First-principles data

Q: What does DFT-HSE06 give for the complex formed by Zr incorporated on the Al sublattice and C incorporated on the N sublattice in wurtzite AlN [#186] (charge +1, spin 1/2, about C3v symmetry, nucleus: Al with 4 N at 1.89 to 1.90 Å, 2.87 Å from the atom with the most spin) (remark: the isotropic part lacks core polarization)?
A: The ²⁷Al isotropic hyperfine coupling constant is 6.29 MHz and the axial part b of the aluminum-27 hyperfine interaction (A∥ = A_iso + 2b) is 0.34 MHz.

Task: estimate the DD-PBE0 on HSE06 geometries result for Si on Al's site next to Si on Al's site in theta-Al2O3 [C2/m] (charge +1, spin 1/2, on the Al site with 4 O at a mean 1.77 Å and the Al site with 4 O at a mean 1.77 Å, about Cs symmetry, nucleus: Al with 6 O at 1.85 to 1.99 Å, 3.28 Å from the atom with the most spin, mean of 2 alike) (remark: this charge is never the stable one; the isotropic part lacks core polarization).
Answer: ²⁷Al isotropic hyperfine coupling constant 27.5 MHz and axial part b of the aluminum-27 hyperfine interaction (A∥ = A_iso + 2b) 1.65 MHz